Computed values

r²SCAN+rVV10 gives polar orthorhombic (Pca21) Hf0.5Zr0.5O2 with La on 12.5% of the cation sites and Ta on 12.5% of the cation sites (stress-free, one quasi-random Hf12Zr12La4Ta4O64 cell, uniform polarization reversal through the tetragonal structure) (remark: this method missed its lab check; the polar phase is strongly distorted; real films switch at far lower fields) an intrinsic coercive field from the maximum slope of the switching path, forward of 6.7 MV/cm and a backward-switching intrinsic E_c, from the steepest gradient of the energy–polarization path of 9.6 MV/cm.
LC-ωPBE-D3(BJ)/SMD//B3LYP-D4 gives the aqueous cleavage of the Ge-Ge bond of GeH2F-GeH3 (a cluster model of germanium) by HF (3 further explicit waters, etchant at 1 mol/L, associative path) (remark: this method missed its lab check; ωB97M-V's barriers for Ge and SiGe are far above those from measured etch rates) a maximum Gibbs energy rise from the reactants or any minimum to a later transition state at 25 °C of 148.8 kJ mol⁻¹ and a lg(k/s⁻¹) per bond from Eyring theory at 25 °C and c(etchant) = 1 mol/L of -13.3.
ωB97M-V/C-PCM//B3LYP-D4 gives Ge–H bond oxidation by peracetic acid (PAA) in water for the Ge(SiH3)2F-H cluster model of SiGe (3 additional explicit water molecules, 1 M etchant, stepwise oxidation) (remark: this method missed its lab check; no saddle was found, so a constrained structure stands in for it) a ΔG‡(TS1) vs. separated reactants (Ge–O formation, 25 °C) of 36.0 kJ mol⁻¹.
r2SCAN meta-GGA gives slip by 1/2[1-10] on the (111) plane in Ir3Ta (Pm-3m) (glide plane in the 2.25 Å interlayer gap) (remark: not checked against measurements) an unstable stacking energy, atoms relaxed laterally as well as along the fault normal of 1480 mJ/m² and a fractional slip displacement at the energy maximum, with lateral as well as normal relaxation of 0.7.
rev-vdW-DF2 predicts that H adatom on free-standing monolayer 2H-WSe2 (remark: the same atoms are lower as another defect; not checked against measurements) has a neutral-state formation energy with gaseous H2 as the reference phase of 1.95 eV.
RPBE ΔSCF on r²SCAN+rVV10 geometries gives an O atom (bonded to H and C) of intact adsorbed EtCOOH on uncovered (111) face of copper (surface coverage 1.14 nm⁻²) (remark: its lab check passed, but had no case like this) an O 1s core-level binding energy (CLBE, Fermi-level reference, aligned to one measured peak) of 533.47 eV.
r²SCAN with HSE06 band edges gives Sb on Mg's site in rutile MgF2 (P42/mnm) a q_max (stable charge states) of 3 e and a lower limit of the stable charge states of -3 e.
GGA-PBEsol gives rutile TiO2 with 1 Zr for Ti in 8 formula units ((101) film clamped to the lattice of RuO2, space group P-1, the ideal rutile cell's axes, single domain at 0 K and fixed strain) (remark: the same calculation in r2SCAN+rVV10 missed its lab check; a very soft mode makes the permittivity uncertain normal to the film; functionals disagree on whether it's polar; for one orientation of the dopants; undoped rutile TiO2 comes out much too soft) a lowest principal value of the static dielectric constant κ of 119, a middle eigenvalue of the static dielectric tensor of 147 and a maximum principal static relative permittivity of 540.